Calculated properties

K$_{2}$NaCrH$_{6}$ in Fm-3m, neutral interstitial chromium, simulation box of 30 atoms; TASK; maximum local spin moment: 4.323 μ_B
Sr$_{2}$FeNbO$_{6}$ in P2$_{1}$/c, (010)-oriented surface, 5.6 Å thick film; r2SCAN+rVV10 (remark: not the ground state); net spin moment: 0.50 μB/atom